Simulation summary

Task: estimate the r²SCAN+rVV10 result for a Cl atom (in Cl3OW; bonded to W, and to Ir of the surface; one of 3 alike) of reacted WOCl4 (split into Cl3OW (on Ir and O) and Cl (on Ir)) on p(2×2)-O/Ir(111) (0.25 ML, fcc hollow) (coverage 0.98 per nm²) (remark: other products may be lower).
Answer: d_Cl-W 2.39 Å, interatomic distance of the Cl-Ir bond (adsorbate to substrate) 2.49 Å and height relative to the topmost heavy atom of the surface before adsorption 1.3 Å

Q: What does r²SCAN+rVV10 give for a shorted Hf0.5Zr0.5O2-based FeCAP (Pca21 phase, (001) orientation) with CoSi2(001) electrodes terminated by silicon (8 cation planes thick, ordered alloy, fluorite-type CoSi2 strained to fit the film, abrupt single-domain model, polarization counted from cubic fluorite, with 1/2 F added for each outermost cation at its top interface, polarized toward the top interface, planes counted from the interface that the polarization points away from) (remark: not checked against measurements; the electrode is strained by up to 5.1%)?
A: The electronic density of states D(EF) in cation layer 7 is 0.0050 per eV per cation and the electronic density of states D(EF) in cation layer 8 is 0.10 per eV per cation.

Task: estimate the PBEsol on rescaled r²SCAN geometries result for interstitial He (He_i) diffusion in tetragonal tungsten silicide [I4/mmm, tetragonal] (remark: not checked against measurements).
Answer: classical energy barrier to three-dimensional migration (no ZPE) 1.42 eV and 3D diffusion barrier with r2SCAN zero-point correction 1.40 eV

Q: What does ωB97M-V/SMD//B3LYP-D4 give for the first intermediate in the aqueous cleavage of the B-O bond of B(OH)2-OSi(OH)3 (a cluster model of borosilicate glass) by water (2 further explicit waters, in pure water, associative path; at this point: adduct)?
A: The Wiberg index of the scissile B–O bond to the leaving group is 0.84, the partial charge on the central B from IAO population analysis is 0.92 e and the IAO partial charge of the leaving oxygen atom is -0.90 e.

Task: estimate the r2SCAN result for vacancy-mediated Y diffusion in hexagonal hafnium metal [P63/mmc, hexagonal] (on Hf's site, paired with a vacancy of Hf) (remark: not checked against measurements).
Answer: migration barrier in all three dimensions 1.10 eV, E_saddle,max (solute hops) − E_min (solute–vacancy pair) 0.47 eV and vacancy–solute binding energy, positive for attraction 0.21 eV

Task: estimate the HISS result for interstitial O next to interstitial O in InGaZnO4 [P2/m] (with its cations ordered, net spin 0 μB at charge 0 and 1 μB at charge -1, in a metastable form at charge 0) (remark: it has rearranged away from the named sites; one charge is never the lowest (negative U); the pair isn't bound at some charges; this method missed its lab check).
Answer: acceptor ionization energy (0/−) 2.96 eV and Ec − ε(0/−) 1.08 eV

Task: estimate the r2SCAN result for the vacancy-Ga pair (Va_O–Ga_Hf) in hafnium zirconate [Pc, monoclinic] (on the O site with 2 Hf + 1 Zr neighbours at a mean 2.11 Å, net spin 1 μB at charge 0 and 0 μB at charge -1) (remark: one charge is never the lowest (negative U); such energies were too low in their lab check).
Answer: Eem^vert (e⁻ capture, initial q = 0) 0.42 eV and vertical electron photoionization energy of the defect in charge state -1 3.50 eV

Q: What does r2SCAN give for a Ga atom (bonded to 4 O; 2.67 Å from the defect) at interstitial H (charge +1; as a hydroxyl; nearest metals Ga at 2.4 Å, Ga at 2.7 Å, In at 2.8 Å, In at 2.8 Å and In at 2.8 Å) in amorphous In-Ga oxide (In:Ga = 1:1) (remark: such values missed their lab check; a learned potential made the glass)?
A: The ⁷¹Ga quadrupolar coupling constant C_Q is 22.0 MHz and the quadrupolar asymmetry is 0.73.

Task: estimate the PBE0-D3(BJ) on a saddle from the learned potential OrbMol-v2 result for the gas-phase insertion reaction of SiF2 with ScBr3 giving Sc(SiBrF2)Br2 (remark: not checked against measurements; DFT didn't confirm this saddle).
Answer: ΔEel(separated reactants → TS) for step 2 of 2 on the singlet potential energy surface -86.9 kJ/mol

Task: estimate the LAK on r²SCAN geometries result for an O atom (bonded to 4 Zn; 3.89 Å from the defect) at interstitial H (charge -1; as H on metal; nearest metals Zn at 1.7 Å, Zn at 1.7 Å, Ga at 2.9 Å, Zn at 3.2 Å and Zn at 3.2 Å) in a-GaZnO (Ga:Zn = 1:5) (remark: such values missed their lab check; a learned potential made the glass; usually not the lowest form at this charge).
Answer: ¹⁷O NMR quadrupolar coupling parameter C_Q -1.55 MHz

Task: estimate the optB86b-vdW on r²SCAN geometries result for interstitial Fe in ZrC [Fm-3m] (remark: not checked against measurements).
Answer: dissolution energy of Fe, referenced to bulk Fe 5.42 eV

Task: estimate the transition-state theory on RPBE with r²SCAN+rVV10's prefactor result for an isolated gold adatom on the (0001) surface of ruthenium subjected to 1.5% tensile biaxial strain (remark: not checked against measurements).
Answer: jump rate per path along the easiest diffusion direction at 25 °C 2.8e+10 s⁻¹